DFT results

formula & space group & system & functional & incompressibility [GPa] \\
\hline
Nb-W compound NbW5 & C2/m, no. 12 & - & DFT-r2SCAN & 293 \\
O6 Sb2 Sn1 & P-31m, no. 162 & - & MACE-MPA-0 (machine-learned potential) & 94 \\
BaIrPbO6 (barium iridium lead oxide) & P312, no. 149 & - & SevenNet-l3i5 (machine-learned potential) & 69 \\
Mn-Ni compound Mn5Ni & P-62m, no. 189 & - & DFT-PBEsol & 303 \\
Na2InAlTe4 & I-4 & - & DFT-r2SCAN & 23 \\
TiFeCoGe & F-43m & on the lattice of CrFeCoGe & MACE-MPA-0 (machine-learned potential) & 271 \\
Cr-Fe-Zn compound CrFe5Zn2 & I4/mmm, no. 139 & - & PET-OMat-S (machine-learned potential) & 98 \\
MgLa2SiO6 & R-3 & - & GAM & 152 \\
Ta-Pd compound TaPd12 & Im-3, no. 204 & - & DFT-PBEsol & 188 \\
TiPd7 & Fm-3m & at 3 GPa & DFT-r2SCAN & 207 \\
Ta-V-Ti compound Ta4VTi5 & P4/mmm, no. 123 & - & MACE-MPA-0 (machine-learned potential) & 134 \\
Sc-Co-Ru compound Sc6Co2Ru3 & Immm, no. 71 & - & DFT-PBEsol & 124 \\
Li4NiPtSe4 & Cm & - & SevenNet-l3i5 (machine-learned potential) & 37 \\
AsS2 & P21 & - & rev-vdW-DF2 & 20 \\
Ru-Ni compound Ru2Ni & Cmcm, no. 63 & - & DFT-PBEsol & 302 \\
Fe-Al-Pb compound Fe14AlPb & Cmmm, no. 65 & - & DFT-PBEsol & 173 \\